Computed values

When Li2C6H4O8S2·2H2O (P-1) is calculated with r²SCAN+rVV10 shifted to the HSE06 gap, the refractive index at long wavelengths is 1.70, the electronic permittivity is 2.88, the refractive index at 589 nm is 1.73, the birefringence at long wavelengths is 0.244, the birefringence at 589 nm is 0.277 and the Abbe number is 25. When KSn2Br5 (I4/mcm) is calculated with r²SCAN+rVV10 shifted to the HSE06 gap, the refractive index at long wavelengths is 2.24, the electronic permittivity is 5.02, the refractive index at 589 nm is 2.38, the birefringence at long wavelengths is 0.081, the birefringence at 589 nm is 0.123 and the Abbe number is 11.